We ran r²SCAN on orthorhombic perovskite scandium orthoaluminate and found that its hole polaron binding energy (Fröhlich model) is 282 meV and its electron Fröhlich polaron binding energy is 439 meV.